3C-carborundum (space group F-43m), I_C defect / r2SCAN with HSE06 band edges (remark: an unsure finite-size correction) / transition level ε(3+/2+) measured from the VBM: 1.42 eV / transition level ε(3+/2+) measured down from the CBM: 0.81 eV / transition level ε(2+/+) measured from the VBM: 1.77 eV / transition level ε(2+/+) measured down from the CBM: 0.45 eV
gas-phase dissociation AsMe2Ph → AsMe2 + Ph / B2GP-PLYP-D3(BJ)//ωB97X-D3(BJ) (remark: not checked against measurements) / bond dissociation energy (BDE) at 0 K: 3.27 eV
an isolated pair of neutral Zn and Ta atoms, lowest electronic state found, relative to the separate atoms / scalar-relativistic LDA (remark: not checked against measurements) / energy relative to the separated atoms at R = 0.8 Å: 426.4 eV / energy relative to the separated atoms at R = 0.9 Å: 253.8 eV
W adatom on free-standing monolayer 2H-WTe2 / hybrid DFT (HSE06) (remark: the same atoms are lower as another defect; not checked against measurements) / ΔHf(q = 0) vs bcc W: 6.82 eV / formation energy in charge state 0 with the chemical potentials at the W-rich limit: 6.82 eV / formation energy in charge state 0 with the chemical potentials at the Te-rich limit: 7.21 eV
β-gallia, gallium monovacancy (V_Ga), defect of charge -3 on the octahedral gallium site, ignoring scattering by free electrons and holes, mean over crystal directions / HSE06 (partly with r2SCAN force constants) + T-matrix and Boltzmann transport (remark: the same calculation in r2SCAN missed its lab check on dopants that give free carriers; the defect's scattering is probably a little low; a lower structure may have been missed; this charge state may not be the stable one) / threshold defect concentration (10% decrease in lattice thermal conductivity κ_lat, 300 K): 3.1e+19 cm⁻³ / threshold defect concentration (50% decrease in lattice thermal conductivity κ_lat, 300 K): 4.8e+20 cm⁻³
AlN(0001) fully covered by NH2 and NH3 in a 3:1 ratio, one per top Al site, reaction MoCl5 → MoCl4(NH)* + Cl* (in which its Mo-Cl bond parts, with what it took from the surface in brackets), 1.00 nm² supercell, gas pressure 10 Pa / transition-state theory on r2SCAN+rVV10 (remark: this method missed its lab check on sticking probabilities; includes a surface proton's move; other bonds change too; the polar slab has an unscreened field; with estimated vibrations) / log10 of the attempt frequency for reaction from the adsorbed state in s⁻¹ at 250 °C: 13.6 / log10(k/s⁻¹) from the adsorbed state at 250 °C: -1.1
HCl-modified Si(100) (3.4 HCl nm⁻² added to the bare p(2×2) buckled-dimer surface), recoil ejection of SiCl from the surface, SiCl group with 3 Si–Si bonds to the solid and its Si at 1.95 Å below the outermost atom, launched as a whole with 10.13 eV along the outward normal, 1.18 nm² surface cell, T = 0 K, single trajectory / r2SCAN molecular dynamics / Δz of SiCl at 9.46 fs: 0.52 Å / Δz of SiCl at 19.58 fs: 1.02 Å / Δz of SiCl at 32.64 fs: 1.55 Å / Δz of SiCl at 47.73 fs: 2.05 Å / Δz of SiCl at 65.33 fs: 2.55 Å / Δz of SiCl at 85.13 fs: 3.01 Å
amorphous ternary oxide containing gallium and zinc in a mole ratio of 2 to 1, O atom (bonded to 2 Ga and 1 Zn at 1.86 to 2.04 Å), quenched sample no. 1, free of defects / DFT (r2SCAN) (remark: such values missed their lab check; a learned potential made the glass) / oxygen-17 quadrupolar coupling C_Q: 4.11 MHz / quadrupolar asymmetry: 0.17
Cu2O(100) with 5.6×10¹⁴ cm⁻² bridging OH (copper native oxide model), (1-ethyl-1,4-cyclohexadiene)(ethylbenzene)ruthenium adsorbed, lateral cell area: 1.43 nm² / transition-state theory on r2SCAN+rVV10 (remark: not checked against measurements; crowded by its periodic images) / activation energy for molecular desorption from the Arrhenius equation at 250 °C: 1.11 eV / log10 of the desorption prefactor of the molecularly adsorbed species in s⁻¹ at 250 °C: 18.7 / log10 of the rate constant for non-dissociative desorption in s⁻¹ at 150 °C: 5.5 / log10 of the rate constant for non-dissociative desorption in s⁻¹ at 250 °C: 8.0 / log10 of the rate constant for non-dissociative desorption in s⁻¹ at 350 °C: 9.7 / log10 of the rate constant for non-dissociative desorption in s⁻¹ at 450 °C: 10.9
an isolated pair of neutral V and Pd atoms, lowest electronic state found / scalar-relativistic r2SCAN / HOMO energy at 0.25 Å: -2.12 eV / HOMO energy at 0.3 Å: -3.91 eV / HOMO energy at 0.35 Å: -3.63 eV / HOMO energy at 0.4 Å: -3.39 eV / HOMO energy at 0.45 Å: -3.30 eV / HOMO energy at 0.5 Å: -3.05 eV
amorphous InGaZnO4 surface at a coverage of 6.9 OH per nm², O atom (bonded to H and C; donating an H bond to O) of intact adsorbed hexafluoroacetylacetone (enol), areal coverage of 0.86 per square nanometer / r2SCAN on r2SCAN+rVV10 geometries (remark: one small patch, and a learned potential made the glass; the surface is metastable, as it has a lower form; at best metastable, as a reacted form is lower; a bond of the surface opens) / ground-state q_Bader(O): -1.21 e / O Bader charge (core-hole state, incl. hole charge): -0.74 e / adsorbate Bader electron gain in the core-hole state (overstates charge transfer): 0.22
hydroxylated monoclinic ZrO2(-111) (bridging OH density 4.5 nm⁻²), band of the O-H stretch of OH bonded to Hf and Zr (one mode per cell) at the reacting site after the step O-H* + HfCl4 → O-HfCl3* + HCl, lateral cell size 1.3 nm² / r2SCAN+rVV10 (remark: not checked against measurements; the product may have lower forms) / surface-normal component of the infrared intensity per cell: 2.2 km/mol